First-principles data

Formula, Symmetry, Case, experimental value, Theory, Remark, Result
Al1 In1 Se2, -, 2D sheet, -, PBE+rVV10L, doubtful: it includes the strain energy of another functional's geometry, energy of formation -0.54 eV per atom
rock salt aluminium nitride(110) slab, -, film thickness 15.7 Å, "AlN (P63mc): ionisation energy 9.5 eV (air-exposed epitaxial film, unchanged after sputter and anneal, synchrotron ARUPS)", r2SCAN, -, ionization potential 4.73 eV
Co1 Ni2 Pt3, P4/mmm, -, -, LDA, -, net moment 0.67 μB per atom
YCrO3, Pnma, "(100) surface, 5.5 Å film", -, PET-OMat-S (machine-learned potential), not the ground state, surface energy 1.46 J/m²
O8 Si1 Sn1 Zn4, I-4, -, -, PBEsol, -, computed widest gap near the Fermi level 1.714 eV; computed gap between filled and empty levels 1.714 eV
karrooite (magnesium dititanate), Cmcm, "(001) slab, film thickness 10.0 Å", -, PBE, doubtful: it includes the strain energy of another functional's geometry, surface energy 1.07 J/m²
As5 Ga2 In3(010) slab, Cm, film thickness 8.5 Å, -, PBE, -, ionization potential 4.92 eV
F4 In1 Ti1, P-43m, -, -, SevenNet-0 (machine-learned potential), without LO-TO splitting, top optical phonon 559 cm⁻¹
Al1 Ga1 In1 N3(001) slab, P2_1, film thickness 14.7 Å, -, PBE+D3, -, ionization potential 6.03 eV
Cd1 O4 Pb3, P4mm, "2D sheet, 1-layer slab", -, rev-vdW-DF2, -, mean electron mass 0.54 electron masses
Hf5 N5 O2, C2/m, "substitutional titanium on the hafnium site (next to 4 N and 2 O), 1 of 15 replaced", -, PBE, doubtful, substitution energy 0.40 eV
altaite (lead monotelluride), -, "(001) slab, film thickness 9.7 Å", PbTe (Fm-3m): ionisation energy 5 eV (photoemission threshold), HSE06, -, ionization potential 4.73 eV
BaH2GeO4, I-42d, -, -, PBEsol, -, volume 12.5 Å³ per atom
Mo1 Si4 W1(100) slab, P4/nmm, film thickness 6.4 Å, -, PBE, -, density of states within about 0.2 eV of the Fermi level 0.718 states/eV per atom
Ag1 Cu1 Ni4 Sn2, R-3m, "substitutional manganese on the nickel site (next to 3 Ag, 1 Cu, 6 Ni and 4 Sn), dopant: Mn, 6.25%", -, PBE, -, density of states within about 0.4 eV of the Fermi level 0.587 states/eV per atom; spin polarisation near the Fermi level -7.78 %; net spin moment of the cell 3.67 μB; largest spin moment on one atom 3.439 μB
CaRh2, Fd-3m, "neutral Rh-on-Ca antisite, 24-atom cell", -, WC, -, density of states within about 0.4 eV of the Fermi level 1.109 states/eV per atom
Ag2 Ni1 Sn1(100) slab, P4/nmm, film thickness 4.2 Å, -, PBEsol, -, mean distance to the nearest neighbour 2.613 Å; distance between the film's outermost nuclei 2.411 Å; shortest distance between two atoms 2.515 Å
glaserite-type K3NaSe2O8, P-3m1, "substitutional vanadium on the selenium site, 1 of 6 replaced", -, r2SCAN, -, lattice constant a 5.850 Å; lattice constant c 7.505 Å; mean distance from the doped site to its 4 nearest neighbours 1.706 Å; change in volume per atom 0.710 %
Ca1 Mg1 S2, R-3m, -, -, MACE-MPA-0 (machine-learned potential), -, energy of formation -1.78 eV per atom
titanium orthosilicate, Cmmm, -, -, r2SCAN, -, computed smallest direct gap 1.485 eV
Ni1 Pt1 Te2, P-3m1, "neutral platinum-on-nickel antisite defect, 36-atom simulation cell, with respect to the elemental phases", -, PBE, doubtful, defect formation energy 0.12 eV
hcp Rh, P63/mmc, "(11-20) surface, 6.8 Å film", -, rev-vdW-DF2, -, density of states within about 0.2 eV of the Fermi level 1.985 states/eV per atom
O4 Si1 Sn1, Cmmm, -, -, rigid-ion Morse (force field), -, bulk modulus 259 GPa
Hf1 Mg1 O8 Ta2, C2, "neutral magnesium-on-tantalum antisite defect (site 1 of 2), 24-atom simulation cell, with respect to the elemental phases", -, PW91, doubtful: it includes the strain energy of another functional's geometry, defect formation energy 8.12 eV
4H-zinc monosulfide(11-20) slab, -, film thickness 5.7 Å, "bulk ZnS (4H, P63mc): band gap 3.85 eV", HSE06@PBE, -, computed band gap 3.88 eV
GeSi9, R3m, "neutral Si vacancy (site 8 of 9), 30-atom cell, Ge-rich", -, WC, doubtful: it includes the strain energy of another functional's geometry, defect formation energy 2.54 eV
Ge1 Hf1 Si3 Ti1, Cm, -, -, r2SCAN, -, density of states within about 0.4 eV of the Fermi level 0.272 states/eV per atom
Ge2 Mg1 O6 Zn1, Pmc2_1, "neutral vacant zinc site, 40 atoms per supercell", -, PBE, -, net spin moment of the cell 2 μB; largest spin moment on one atom 0.287 μB
perovskite-type rubidium niobate, Amm2, "neutral vacant niobium site, 30 atoms per supercell", -, r2SCAN, -, net spin moment of the cell 1 μB; largest spin moment on one atom 0.338 μB
N2 Ti1 Zr1, R-3m, "neutral vacant zirconium site, 32-atom simulation cell, with respect to the elemental phases", -, r2SCAN, doubtful: it includes the strain energy of another functional's geometry, defect formation energy 2.47 eV
K3 Na1 Nb2 O12 Ta2, P-4m2, -, -, SevenNet-l3i5+D3(BJ) (machine-learned potential), doubtful: the cell and its end members may not have kept one structure, energy of mixing from K2TaNbO6 and Na2TaNbO6 in the Fm-3m structure -0.194 meV/atom
Ge1 N8 Si3 Sn2, Pm, -, -, optB86b-vdW, doubtful: it includes the strain energy of another functional's geometry, energy of formation -0.45 eV per atom